Computed values

crystal & symmetry & system & method & remark & result \\
\hline
cubic RuCaSrH$_6$ & F-43m, no. 216 & - & LDA & doubtful & reciprocal of the direction-averaged inverse hole effective mass 9.177 m0 \\
monoclinic ordered Hg$_{0.5}$Zn$_{0.5}$Se$_{0.5}$S$_{0.5}$ & Cc, no. 9 & [010] axis strained by +2.4%, remaining dimensions unchanged & GGA-PBEsol & doubtful: the gap is so narrow that the bands may be crossed or inverted & computed E$_g$ 0.14 eV \\
tetragonal GaIn$_2$Zr$_3$ & P4/mmm, no. 123 & - & GGA-PBEsol & - & electron-phonon resistivity at 300 K 19.7 μΩ·cm \\
Ba2Br5 & Ibam & -1.5% biaxial strain in the (001) plane & r²SCAN & - & computed E$_g$ 0.00 eV \\
Sc2HfN3 & Immm & - & HSE & - & cell volume per atom 11.3 Å3/atom \\
half-Heusler AlLiGe & - & - & r²SCAN & - & formation energy -0.37 eV per atom \\
tetragonal In$_3$PtLa & I4mm, no. 107 & -2% biaxial strain parallel to (001) & HISS & - & density of states within about 0.2 eV of the Fermi energy 0.389 states/eV per atom; energy relative to the unstrained structure 2.333 meV/atom; mean in-plane stress (negative in compression) -0.557 GPa \\
BaCuGe & P63/mmc & - & GGA-PBEsol & - & electron-phonon resistivity at 300 K 35.1 μΩ·cm \\
trigonal Nb$_2$V & P-3m1, no. 164 & - & r²SCAN & - & ρ$_{ab}$ (phonon-limited, 300 K) 40.35 μΩ·cm; phonon resistivity ρ$_{ph}$ parallel to c at room temperature 35.82 μΩ·cm; λ$_{ep}$ 1.523; electron mean free path λ (300 K) 1.572 nm \\
NiCu & Pm-3m & - & r²SCAN & - & ρ 9.299 g/cm^3; mean distance to the closest neighbouring atom 2.420 angstrom; unit cell dimension a 2.795 angstrom; mean distance between the nickel site and the 8 closest atoms 2.420 angstrom \\
hexagonal Nb$_2$CN & P6$_3$/mmc, no. 194 & - & r²SCAN & - & ρ$_{ab}$ (phonon-limited, 300 K) 36.06 μΩ·cm; phonon resistivity ρ$_{ph}$ parallel to c at room temperature 21.86 μΩ·cm; λ$_{ep}$ 0.863; electron mean free path λ (300 K) 3.385 nm \\
orthorhombic Ta$_4$CN$_3$ & Pmm2, no. 25 & - & GGA-PBEsol & - & B$_0$ 346 GPa \\